Simulation summary

Li5GaO4 in Pbca by r2SCAN meta-GGA => rms displacement at 298 K (O, a) 0.080 Å, rms displacement at 298 K (O, b) 0.080 Å, rms displacement at 298 K (O, c) 0.081 Å
Cr3 Ga1 Se8 Ti1 in R3m by r2SCAN meta-GGA (remark: without LO-TO splitting) => highest zone-center phonon 324 cm-1
O9 S2 Sb2 in P4<sub>1</sub>2<sub>1</sub>2 by r2SCAN meta-GGA => strongest infrared line 1053 cm-1, strongest infrared line's intensity 2052 km/mol, total infrared intensity 11713 km/mol, highest polar longitudinal frequency 1220 cm-1
warwickite MgGaO(BO<sub>3</sub>), 300 K by r2SCAN meta-GGA => cubic forces at classical thermal displacements percent of harmonic 13, four phonon percent of heat carrying phonons scattering 6, tunnelling percent of conductivity 6
Fe1 Mg1 O4 Si1 in Pnma by r2SCAN+U => rms displacement along one axis at 298 K (Mg) 0.076 Å, rms displacement along one axis at 298 K (Fe) 0.073 Å, rms displacement along one axis at 298 K (Si) 0.063 Å, rms displacement along one axis at 298 K (O) 0.076 Å
Ba3 Bi2 O6 in I4/mmm, mobile electrons by r2SCAN + spin-orbit coupling (remark: The undoped crystal's own electrons and holes change the coefficient by 10 μV/K or more up to 10¹⁸ per cm³ at 600 K and up to 10¹⁹ at 900 K, and the second set's often at heavier doping and lower temperature too. Those values, of which some even have their sign reversed, hang on the gap, and on giving electrons and holes the same relaxation time. r2SCAN usually makes a gap too narrow. HSE06 gives these bands a gap of 1.01 eV) => Seebeck coefficient at 600 K (doping 1e+18 per cm³) -546 μV/K, Seebeck coefficient at 600 K (doping 1e+19 per cm³) -473 μV/K, Seebeck coefficient at 600 K (doping 1e+20 per cm³) -276 μV/K, Seebeck coefficient at 600 K (doping 1e+21 per cm³) -82 μV/K
Ag2 Ba2 F2 S1 Te1 in P4mm by r2SCAN meta-GGA => static dielectric constant 15.0
Ge3 S2 Se1 in P2<sub>1</sub>/m, mobile electrons by HSE06 + spin-orbit coupling => highest power factor over relaxation time (with a coefficient of at least 100 microvolt per K, 300 K) 5.9 ×10¹⁰ W/(m K² s), highest power factor over relaxation time (with a coefficient of at least 100 microvolt per K, 600 K) 52 ×10¹⁰ W/(m K² s)
orthorhombic tin tungstate, mobile electrons by HSE06 + spin-orbit coupling => highest power factor over relaxation time (300 K) 9.8 ×10¹⁰ W/(m K² s), highest power factor over relaxation time (600 K) 22 ×10¹⁰ W/(m K² s), highest power factor over relaxation time (900 K) 31 ×10¹⁰ W/(m K² s)
cesium cadmium bromide in P6<sub>3</sub>/mmc by r2SCAN+rVV10 => powder d 0.00 pm/V, largest d with pump and harmonic polarised alike 0.00 pm/V
Au1 In1 S2 in R-3m by r2SCAN meta-GGA => mean phonon frequency (Au) 72 cm-1, mean phonon frequency (In) 118 cm-1, mean phonon frequency (S) 276 cm-1
CaIn4SnS8 in R3m by r2SCAN+rVV10 (remark: without LO-TO splitting) => highest zone-center phonon 352 cm-1